Computed values

Within r²SCAN, half-Heusler ZrPtSn is found to have a total magnetic moment per atom of 0.00 μB per atom.
Within GGA-PBEsol, orthorhombic CrHf2Ge2TaN8 in #17 is found to have a total magnetic moment per atom of 0.00 μB per atom.
Within r²SCAN, hexagonal CsF in #194 is found to have a total magnetic moment per atom of 0.00 μB per atom.
monoclinic Pd7Ga2O10 in #10 was studied in r²SCAN, where its total magnetic moment per atom equals 0.00 μB per atom.
trigonal La2Np3O8Se in #164 was studied in r2SCAN+U (remark: the magnetic order is undecided), where its total magnetic moment per atom equals 0.64 μB per atom.
Within r²SCAN, In2Ga4O9 in P63/mcm is found to have a total magnetic moment per atom of 0.00 μB per atom.
Within r²SCAN, orthorhombic PbTiS3 in #62 is found to have a total magnetic moment per atom of 0.00 μB per atom.
Within r²SCAN, orthorhombic Ni2FeS3 in #59 is found to have a total magnetic moment per atom of 0.00 μB per atom.